the study of adsorption in HSE06+D4 (starting from r2SCAN+rVV10's structures) run on Ag2MoO4 (space group Pnnm), (001) surface finished: CO adsorption energy (HSE06+D4) = -0.53 eV
the study of adsorption in HSE06+D4 (starting from r2SCAN+rVV10's structures) run on AgInMgSe3 (space group Cm), (0 1 0) facet finished: CO adsorption energy (HSE06+D4) = -0.55 eV
the study of adsorption in HSE06+D4 (starting from r2SCAN's structures) run on BeCu2S2Se2Si (space group Pc), (0 1 0) facet finished: CO adsorption energy (HSE06+D4) = -0.63 eV
the study of adsorption in HSE06+D4 (starting from r2SCAN's structures) run on SmTaON2 (space group Pmn21), (010) surface finished: CO adsorption energy (HSE06+D4) = -1.35 eV
the study of adsorption in HSE06+D4 (starting from r2SCAN's structures) run on SmScS3 (space group Pnma), (101) surface finished: CO adsorption energy (HSE06+D4) = -0.61 eV
the study of adsorption in HSE06+D4 (starting from r2SCAN's structures) run on As4Cs4NiPt (space group Amm2), (0 1 0) facet finished: CO adsorption energy (HSE06+D4) = -0.71 eV
the study of adsorption in HSE06+D4 (starting from r2SCAN's structures) run on V5Al2C3 (space group R-3m), (0001) surface finished: CO adsorption energy (HSE06+D4) = -2.59 eV
the study of adsorption in HSE06+D4 (starting from r2SCAN+rVV10's structures) run on HfMg2S4 (space group Cmmm), (0 1 0) facet, slab: large finished: CO adsorption energy (HSE06+D4) = -0.63 eV
the study of adsorption in HSE06+D4 (starting from r2SCAN's structures) run on β-silicon triboride, (1 1 0) facet finished: CO adsorption energy (HSE06+D4) = -1.48 eV
the study of adsorption in HSE06+D4 (starting from r2SCAN+rVV10's structures) run on Ga7Se10 (space group R32), (10-10) facet, slab: large finished: CO adsorption energy (HSE06+D4) = -0.73 eV
the study of adsorption in HSE06+D4 (starting from r2SCAN's structures) run on Ba3In2O6 (space group I4/mmm), (0 0 1) facet finished: CO adsorption energy (HSE06+D4) = -0.53 eV
the study of adsorption in HSE06+D4 (starting from r2SCAN+D4's structures) run on Ag5Al3F14 (space group P4/mnc), (0 0 1) facet, slab: large finished: CO adsorption energy (HSE06+D4) = -0.83 eV
the study of adsorption in HSE06+D4 (starting from r2SCAN+rVV10's structures) run on PdSeSi (space group Pca2_1), (0 1 0) facet, slab: large finished: CO adsorption energy (HSE06+D4) = -0.78 eV
the study of adsorption in HSE06+D4 (starting from r2SCAN's structures) run on BaSm2PdO5 (space group P4/mbm), (101) surface finished: CO adsorption energy (HSE06+D4) = -2.17 eV
the study of adsorption in HSE06+D4 (starting from r2SCAN+rVV10's structures) run on ordered CuGaTe1.5Se0.5 (space group C2), (1 0 1) facet, slab: large finished: CO adsorption energy (HSE06+D4) = -0.70 eV
the study of adsorption in HSE06+D4 (starting from r2SCAN+rVV10's structures) run on YSc2Ge6SbTe12 (space group C2/m), (110) surface, slab: large finished: CO adsorption energy (HSE06+D4) = -0.83 eV
the study of adsorption in HSE06+D4 (starting from r2SCAN+rVV10's structures) run on AgMg3O12P3Pd (space group C2/c), (0 1 0) facet finished: CO adsorption energy (HSE06+D4) = -0.43 eV
the study of adsorption in HSE06+D4 (starting from r2SCAN+rVV10's structures) run on AgNiO4V (space group R-3), (0001) facet, slab: large finished: CO adsorption energy (HSE06+D4) = -1.05 eV
the study of adsorption in HSE06+D4 (starting from r2SCAN+rVV10's structures) run on Ca3HfP2Se2 (space group R-3m), (01-18) facet, slab: large finished: CO adsorption energy (HSE06+D4) = -0.85 eV
the study of adsorption in HSE06+D4 (starting from r2SCAN's structures) run on triclinic nickel metavanadate, (0 1 0) facet finished: CO adsorption energy (HSE06+D4) = -0.17 eV
the study of adsorption in HSE06+D4 (starting from r2SCAN+rVV10's structures) run on LuSb3Se6 (space group P2_1/c), (0 0 1) facet, slab: large finished: CO adsorption energy (HSE06+D4) = -0.59 eV
the study of adsorption in HSE06+D4 (starting from r2SCAN+rVV10's structures) run on ordered GeSe0.75S0.25 (space group P-1), (0 0 1) facet finished: CO adsorption energy (HSE06+D4) = -0.15 eV
the study of adsorption in HSE06+D4 (starting from r2SCAN's structures) run on Ba5SrIn4O12 (space group Cmmm), (010) surface, slab: large finished: CO adsorption energy (HSE06+D4) = -0.83 eV
the study of adsorption in HSE06+D4 (starting from r2SCAN+rVV10's structures) run on cobalt antimony sulfide (CoSbS) (space group Pca2_1), (0 1 0) facet finished: CO adsorption energy (HSE06+D4) = -1.69 eV